1. a-SiO2 (4.1 OH/nm²), H2O adsorbed on a full inhibitor layer of pivalic acid (bound by tBuCOOH + OH* → C5H9O2* + H2O; 2.8 per nm²), 1.45 nm² cell, gas at 10 Pa: transition-state theory on ωB97M-V//r2SCAN+rVV10 (remark: r2SCAN+rVV10 missed its lab check on layers' densities and losses; one patch of a glass that a learned potential made; the slab has a lower form) log₁₀ of the equilibrium fractional surface coverage of the undissociated molecule at 250 °C, reactions excluded -6.2